DFT results

| Compound | Symmetry | Functional | Computed minimum direct band gap [eV] | Computed electronic band gap Eg with SOC included [eV] |
|---|---|---|---|---|
| orthorhombic Li2TaO3 | Fddd | DFT-r2SCAN | 1.00 | 0.74 |